DFT results

CuBr(110), reaction Cu* + pyridine(g) → Cu(py)* (py = pyridine) at a top Cu atom (originally bonded to 3 Br), 1.78 nm² cell by RPBE//r2SCAN+rVV10 (remark: not checked against measurements; the whole slab distorted, so it may not be the real surface) -> reaction energy of the ligand's uptake -0.31 eV
β-ZrF4(100) decorated with a single ZrF4 unit, reaction Zr* + F* + H2(g) → ZrH* + HF(g) at the added Zr atom (originally bonded to 6 F), 1.54 nm² cell by ωB97M-V//r2SCAN+rVV10 (remark: not checked against measurements) -> reaction energy of the ligand's uptake 2.26 eV
MgCl2(10-14), reaction Mg(CH3COO)* + Cl* + CH3COOH(g) → Mg(CH3COO)2* + HCl(g) at a top Mg atom (originally bonded to 5 Cl), 1.56 nm² cell by r2SCAN+rVV10 (remark: not checked against measurements) -> reaction energy of the ligand's uptake -0.18 eV
α-AlF3(01-12) at its sixfold-coordinated site, reaction Al(py)* + pyridine(g) → Al(py)2* (py = pyridine) at a top Al atom (originally bonded to 6 F), 1.92 nm² cell by RPBE//r2SCAN+rVV10 (remark: not checked against measurements; a state may be metastable) -> reaction energy of the ligand's uptake -0.30 eV
α-Al2O3 (0001), clean surface, reaction AlCl3* + CH3CN(g) → AlCl3(CH3CN)* at a top Al atom (originally bonded to 3 O), 1.37 nm² cell by r2SCAN+rVV10 (remark: not checked against measurements; a state may be metastable) -> reaction energy of the ligand's uptake 1.42 eV
fluorinated monoclinic HfO2(-111), with 18.3 F per nm², reaction Hf* + F* + HCl(g) → HfCl* + HF(g) at a top Hf atom (originally bonded to 6 F; already out on the surface, 6.3 Å from its lattice site), in a rebuilt form of the surface, 1.31 nm² cell by ωB97M-V//r2SCAN+rVV10 (remark: not checked against measurements; the surface has many rebuilt forms, and lower ones may exist; the surface is metastable, as it has a lower form) -> reaction energy of the ligand's uptake 0.20 eV
amorphous form of HfF4, reaction Hf(Me2amd)2* + F* + H(Me2amd)(g) → Hf(Me2amd)3* + HF(g) (Me2amd = N,N'-dimethylacetamidinate) at a top Hf atom (originally bonded to 6 F), 1.39 nm² cell by ωB97M-V//r2SCAN+rVV10 (remark: not checked against measurements; a state may be metastable; one site of one small amorphous model) -> reaction energy of the ligand's uptake 1.00 eV
BaF2(111), reaction Ba* + pyridine(g) → Ba(py)* (py = pyridine) at a top Ba atom (originally bonded to 7 F), 1.48 nm² cell by ωB97M-V//r2SCAN+rVV10 (remark: not checked against measurements) -> reaction energy of the ligand's uptake -0.57 eV
six-coordinated surface site of GaF3(01-12), reaction GaBr2* + F* + SiBr4(g) → GaBr3* + SiFBr3(g) at a top Ga atom (originally bonded to 6 F), 2.01 nm² cell by ωB97M-V//r2SCAN+rVV10 (remark: not checked against measurements; a state may be metastable) -> reaction energy of the ligand's uptake 0.17 eV
five-coordinate site of FeF3(01-12), reaction Fe* + F* + HBr(g) → FeBr* + HF(g) at a top Fe atom (originally bonded to 5 F), 1.33 nm² cell by r2SCAN+rVV10 (remark: not checked against measurements; a state may be metastable) -> reaction energy of the ligand's uptake -0.27 eV
fluorinated bixbyite In2O3(111), with 3.4 F per nm², reaction In(OH)2* + F* + H2O(g) → In(OH)3* + HF(g) at a top In atom (originally bonded to 3 O and 3 F), 1.78 nm² cell by ωB97M-V//r2SCAN+rVV10 (remark: not checked against measurements) -> reaction energy of the ligand's uptake 0.23 eV
CoF2(110), reaction Co* + F* + Hacac(g) → Co(acac)* + HF(g) at a top Co atom (originally bonded to 5 F), 1.25 nm² cell by RPBE//r2SCAN+rVV10 (remark: not checked against measurements; its electronic state is in doubt) -> reaction energy of the ligand's uptake 0.22 eV